Calculated properties

crystal, symmetry, system, functional, result
Nb₈AuIn, Cmmm, spin-orbit: if heavy, "Eliashberg theory (on r²SCAN's linear response, with PBEsol's spin-orbit correction)", "superconducting temperature by isotropic Eliashberg theory 7.5 K; superconducting temperature by anisotropic Eliashberg theory in r2SCAN, with any correction for spin-orbit coupling 7.9 K; electron-phonon coupling λ 1.02; logarithmic mean energy of the phonons that couple in r2SCAN, with any correction for spin-orbit coupling 11.0 meV; Sommerfeld coefficient γ in r2SCAN, with any correction for spin-orbit coupling 50.59 mJ/(mol K²); London penetration depth without defects in r2SCAN, with any correction for spin-orbit coupling 69 nm"
AlB₂ (aluminum diboride), P6/mmm, spin-orbit: if heavy, isotropic Eliashberg theory in r²SCAN, superconducting temperature by isotropic Eliashberg theory 2.7 K